Simulation summary

We ran DFT (r2SCAN) on BaGe7N10 (space group Pc) and found that its shear modulus is 72 GPa and its Young's modulus is 182 GPa.
When AlW3O8 (space group P-1) is calculated with r²SCAN+U, the shear modulus is 105 GPa and the Young's modulus is 273 GPa.
We ran DFT (r2SCAN) on Na3SrMnN3 (space group R-3) and found that its shear modulus is 35 GPa and its Young's modulus is 88 GPa.
We ran DFT (r2SCAN) on Zr4InN2 (space group Cmcm) and found that its shear modulus is 92 GPa and its Young's modulus is 232 GPa.
When La5Au2 (space group C2/c) is calculated with DFT (r2SCAN), the shear modulus is 13 GPa and the Young's modulus is 35 GPa.
We ran r²SCAN+rVV10 on CdZn2O3 (space group Cc) and found that its shear modulus is 28 GPa and its Young's modulus is 79 GPa.
When Sc5Hf5Ge6 (space group Amm2) is calculated with DFT (r2SCAN), the shear modulus is 82 GPa and the Young's modulus is 200 GPa.
We ran DFT (r2SCAN) on Li4Ag4In (space group P-3m1) and found that its shear modulus is 14 GPa and its Young's modulus is 39 GPa.